Computed values

Task: estimate the PBEsol result for Hf3MoW2N6 (space group P3) (remark: doubtful: it includes the strain energy of another functional's geometry).
Answer: formation energy referenced to the P-6 phases of HfWN2 and HfMoN2 1.592 meV per atom